## La2Ir2Ni [Immm], (100) surface, 6.4 Å film
r2SCAN+rVV10 results
computed VBM–CBM gap: 0.00 eV

## Na₂KSb, (110)-cut slab, ≈8 Å thick, Na → In substitution at the outermost Na sites
HSE results
computed VBM–CBM gap: 0.00 eV

## monoclinic Nb₂HfSe₆ [#12], 2D sheet, N = 2 layers
HSE06+D3(BJ) results
computed VBM–CBM gap: 0.00 eV

## monoclinic RuOsP₄ [#10]
HSEsol+SOC results
computed VBM–CBM gap: 1.17 eV

## orthorhombic Sn₂FeZrHf₅ [#38]
r²SCAN results
computed VBM–CBM gap: 0.00 eV

## (001) monoclinic GaInZn surface [#12], 11.9 Å thick film
MVS results
computed VBM–CBM gap: 0.00 eV

## trigonal Zn₂PbSrO₂S₂ [#156]
HSE12 results
computed VBM–CBM gap: 3.59 eV

## (110) alpha-ZrSi surface [#62], 8.3 Å thick film
r2SCAN+SOC results
computed VBM–CBM gap: 0.00 eV
measured: bulk ZrSi (B27, Pnma): band gap = 0 eV (metallic, no gap)

## (001) monoclinic Ni₅Pt₆Mn surface [#10], 6.5 Å thick film
HSE results
computed VBM–CBM gap: 0.00 eV

## Hf2GaC [R-3m], (11-20) surface, 8.1 Å film
HSE results
computed VBM–CBM gap: 0.00 eV

## GaAl2N3, (010) film, about 14 Å thick ({110} on the underlying cubic axes), with In for the outermost Al
vdW-DF3-opt1 results
computed VBM–CBM gap: 1.42 eV

## cubic Cu₃BaO₄ [#223]
PBEsol+DMFT results
computed VBM–CBM gap: 2.13 eV